Computed values

formula, case, functional, remark, "Ge 3d5/2 core-level binding energy (CLBE, from the surface's pre-adsorption vacuum level, aligned to one measured peak) [eV]", Ge 3d5/2 BE shift from the substrate signal [eV]
"Ge(100)-(2×1) with two H atoms per dimer, one at each end", "surface Ge atom (bonded to 3 Ge, and to F of the adsorbate; 0.1 Å below the adsorbate-free surface's top heavy atom) beside reacted F2 (split into HF (with H from the slab, with no bond to the surface) and F (on Ge)), coverage = 0.78/nm2", HSE06 ΔSCF on r²SCAN+rVV10 geometries, a 3p hole stands in for the 3d one; other products may be lower, 34.54, 0.84